Computed values

crystal & space group & case & method & remark & result \\
\hline
Sc8As3Te4S & No. 166 & neutral vacant As site, 32-atom cell, μi = μi(pure element) & r2SCAN meta-GGA & - & ΔEf 4.33 eV \\
PtBiSe & No. 198 & substitutional Pb on the Bi site, 1 in every 8 substituted & HSE06 hybrid DFT & - & substitution energy -0.14 eV \\
(010) MoInO4 surface & No. 65 & thickness t = 10.2 Å & r2SCAN meta-GGA & - & electron work function 4.81 eV \\
MnAuAg & I4mm & - & PET-OMat-S (machine-learned potential) & - & average volume per atom 16.9 Å3/atom \\
(110) CaMg5Y4 surface & No. 123 & thickness t = 10.7 Å & r2SCAN meta-GGA & - & density of states within about 0.2 eV of the Fermi energy 1.078 states/eV per atom \\
(100) anti-ThCr2Si2-type Gd2BiO2 surface & - & thickness t = 5.8 Å & DFT (PBEsol) & - & net magnetic moment μ 2.82 μB/atom \\
Sc4Mo4B3C3 & P-1 & - & DFT-LDA & - & density of states within about 0.4 eV of the Fermi energy 0.497 states/eV per atom \\
MgCu5 & F-43m & neutral Mg-on-Cu antisite (6-fold site), 48-atom cell, Cu-rich & DFT-LDA & doubtful: it includes the strain energy of another functional's geometry & ΔEf 0.21 eV \\